| Compound | Case | Theory | Remark | z(38.04 fs) − z(0) for HfCl₄ [angstrom] | z(83.04 fs) − z(0) for HfCl₄ [angstrom] | z(152.04 fs) − z(0) for HfCl₄ [angstrom] | z(233.04 fs) − z(0) for HfCl₄ [angstrom] | z(320.03 fs) − z(0) for HfCl₄ [angstrom] | z(407.03 fs) − z(0) for HfCl₄ [angstrom] |
|---|---|---|---|---|---|---|---|---|---|
| chlorine-modified reconstructed m-HfO₂(001), with O replaced by 2 Cl (5.7 per 100 Å²) | recoil ejection of HfCl4 from the surface, one trajectory at a recoil energy of 3.703 eV, collective outward-normal kick to HfCl₄ including bridging ligands, 1 Hf-O and 2 Cl-Hf surface bonds, Hf 1.98 Å below the highest atom, 1.06 nm² cell, 0 K | r2SCAN molecular dynamics | may be off, as the trajectory didn't conserve energy well | 0.53 | 1.01 | 1.51 | 2.01 | 2.51 | 3.01 |